Calculations on TaNbP2 (Imm2) with GGA-PBEsol yield an average DOS within approximately ±0.2 eV of the Fermi level of 0.186 states/eV per atom.
With GGA-PBE, we obtain for the (111) surface of In (Im-3m) (10.7 Å film) an average DOS within approximately ±0.2 eV of the Fermi level of 0.513 states/eV per atom.
With DFT-LDA, we obtain for orthorhombic cerium tritelluride (No. 63) an average DOS within approximately ±0.2 eV of the Fermi level of 2.745 states/eV per atom, a spin polarisation of the electronic states near the Fermi level of 86.92 % and a maximum atom-resolved spin moment of 0.667 Bohr magnetons.
Calculations on a (110) slab of cubic MnAu<sub>2</sub>Al (No. 225) (4.5 Å thin film) with GGA-PBE yield an average DOS within approximately ±0.2 eV of the Fermi level of 0.486 states/eV per atom, a spin polarisation of the electronic states near the Fermi level of -5.33 % and a maximum atom-resolved spin moment of 4.043 Bohr magnetons.
Calculations on a (10-10) slab of ε-tantalum nitride (No. 189) (16.5 Å thin film) with RPBE yield an average DOS within approximately ±0.2 eV of the Fermi level of 0.244 states/eV per atom.
With PBE+D3(BJ), we obtain for a freestanding sheet of trigonal zirconium ditelluride (No. 164) (thickness of 3 layers) an average DOS within approximately ±0.2 eV of the Fermi level of 0.327 states/eV per atom.
Calculations on Li2AgGe (Fm-3m) with GGA-PBEsol yield an average DOS within approximately ±0.2 eV of the Fermi level of 0.293 states/eV per atom and a mean Fermi velocity ⟨v<sub>F</sub>⟩ of 10.09 10⁵ m/s.
With r2SCAN meta-GGA, we obtain for a (001) slab of trogtalite (cobalt diselenide) (11.7 Å thin film) an average DOS within approximately ±0.2 eV of the Fermi level of 0.244 states/eV per atom, a spin polarisation of the electronic states near the Fermi level of 99.18 % and a maximum atom-resolved spin moment of 1.123 Bohr magnetons.
Calculations on the (110) surface of Nb2RhGa (Pmmm) (9.3 Å film) with PW91 yield an average DOS within approximately ±0.2 eV of the Fermi level of 0.703 states/eV per atom.
Calculations on a (110) slab of monoclinic Th<sub>3</sub>B<sub>2</sub>C<sub>3</sub> (No. 10) (10.4 Å thin film) with GGA-PBEsol yield an average DOS within approximately ±0.2 eV of the Fermi level of 0.350 states/eV per atom.
Calculations on a (100) slab of orthorhombic La<sub>3</sub>Sc (No. 44) (3.6 Å thin film) with optB88-vdW yield an average DOS within approximately ±0.2 eV of the Fermi level of 2.725 states/eV per atom.
With GGA-PBEsol, we obtain for a (001) slab of orthorhombic AgAs<sub>2</sub> (No. 58) (6.8 Å thin film) an average DOS within approximately ±0.2 eV of the Fermi level of 0.315 states/eV per atom.
With GGA-PBEsol, we obtain for Ce2Cu3Zn (Cm) an average DOS within approximately ±0.2 eV of the Fermi level of 1.394 states/eV per atom.
Calculations on a (111)-oriented film of GdPt<sub>3</sub> (approx. thickness 9 Å, Sc instead of the outermost Gd) with GGA-PBEsol yield an average DOS within approximately ±0.2 eV of the Fermi level of 0.967 states/eV per atom, a spin polarisation of the electronic states near the Fermi level of 1.20 % and a maximum atom-resolved spin moment of 6.896 Bohr magnetons.
With PBE+D3(BJ), we obtain for monoclinic TiVS<sub>4</sub> (No. 10) an average DOS within approximately ±0.2 eV of the Fermi level of 0.570 states/eV per atom.
With GGA-PBE, we obtain for a freestanding sheet of monoclinic VHfS<sub>4</sub> (No. 10) (number of layers: 1) an average DOS within approximately ±0.2 eV of the Fermi level of 0.408 states/eV per atom, a spin polarisation of the electronic states near the Fermi level of 92.53 % and a maximum atom-resolved spin moment of 1.309 Bohr magnetons.
Calculations on a (111) slab of niobium (7.5 Å thin film) with r2SCAN meta-GGA yield an average DOS within approximately ±0.2 eV of the Fermi level of 0.991 states/eV per atom.
With r2SCAN meta-GGA, we obtain for a (110) slab of cubic Mg<sub>2</sub>ZnPd (No. 225) (6.9 Å thin film) an average DOS within approximately ±0.2 eV of the Fermi level of 0.385 states/eV per atom.
With r2SCAN meta-GGA, we obtain for the (100) surface of HfTiGe2Si2 (C2) (6.6 Å film) an average DOS within approximately ±0.2 eV of the Fermi level of 0.541 states/eV per atom.
With DFT-LDA, we obtain for a (11-20) slab of trigonal MnFeNi (No. 156) (3.6 Å thin film) (remark: doubtful) an average DOS within approximately ±0.2 eV of the Fermi level of 1.797 states/eV per atom.
Calculations on a (11-20) slab of rhombohedral SrCu<sub>2</sub>Ga (No. 166) (4.2 Å thin film) with GGA-PBEsol yield an average DOS within approximately ±0.2 eV of the Fermi level of 0.834 states/eV per atom.
Calculations on the (11-20) surface of MoP (P-6m2) (6.4 Å film) with GGA-PBEsol yield an average DOS within approximately ±0.2 eV of the Fermi level of 0.741 states/eV per atom.
Calculations on a (110) slab of rock-salt scandium nitride (No. 225) (11.1 Å thin film) with GGA-PBEsol yield an average DOS within approximately ±0.2 eV of the Fermi level of 0.073 states/eV per atom.
With DFT-LDA, we obtain for α-tantalum an average DOS within approximately ±0.2 eV of the Fermi level of 1.315 states/eV per atom and a mean Fermi velocity ⟨v<sub>F</sub>⟩ of 6.162 10⁵ m/s.
Calculations on a (100) slab of tetragonal mercury telluride (No. 119) (14.7 Å thin film) with DFT-LDA yield an average DOS within approximately ±0.2 eV of the Fermi level of 0.365 states/eV per atom.
Calculations on a (110) slab of CsCl-type SrCd (8.4 Å thin film) with GGA-PBEsol yield an average DOS within approximately ±0.2 eV of the Fermi level of 1.021 states/eV per atom.
Calculations on the (110) surface of TiMoRe2 (Fm-3m) (11.0 Å film) with GGA-PBE yield an average DOS within approximately ±0.2 eV of the Fermi level of 0.893 states/eV per atom.
With GGA-PBE, we obtain for a (100) slab of orthorhombic CoWP (No. 62) (5.8 Å thin film) an average DOS within approximately ±0.2 eV of the Fermi level of 1.158 states/eV per atom.
Calculations on a (11-20) slab of trigonal PtCuAl<sub>3</sub> (No. 156) (4.2 Å thin film) with DFT-LDA yield an average DOS within approximately ±0.2 eV of the Fermi level of 0.404 states/eV per atom.
With GGA-PBEsol, we obtain for a (100) slab of orthorhombic MgNi<sub>2</sub>P (No. 62) (6.4 Å thin film) an average DOS within approximately ±0.2 eV of the Fermi level of 0.379 states/eV per atom.
With GGA-PBE, we obtain for cubic Li<sub>2</sub>PdAl (No. 216) an average DOS within approximately ±0.2 eV of the Fermi level of 0.375 states/eV per atom and a mean Fermi velocity ⟨v<sub>F</sub>⟩ of 8.366 10⁵ m/s.
With DFT-LDA, we obtain for the (001) surface of CrB-type CaSi (Cmcm) (13.5 Å film) an average DOS within approximately ±0.2 eV of the Fermi level of 0.254 states/eV per atom.